DFT results

the reaction Ir(cyclo[CCH2CH2CHCHCH2CH2CH])* → Ir* + cyclo[CCH2CH2CHCHCH2CH2CH]* on Ir(111) precovered with 3.9 C per nm² (1.03 nm² cell) was studied in rev-vdW-DF2 (remark: this method puts whole depositions too far uphill; the layer rearranges into a higher form than its reference, and a lower one may exist; the search may have missed a lower arrangement of the layer), where its energy of reaction with all species adsorbed separately equals 1.53 eV.

Si–Si bond cleavage by water in the Si cluster model Si(SiH₃)₃-SiH₃ in the aqueous phase (direct mechanism in pure water, no adduct, 3 extra explicit H2O) was studied in ωB97M-V/SMD//B3LYP-D4 (remark: this method missed its lab check; in ωB97M-V/SMD it lies below a neighboring minimum, so is no barrier from that side), where its ΔG(TS2, 2 H transfers) vs. separated reactants at 25 °C equals 138.6 kJ mol⁻¹.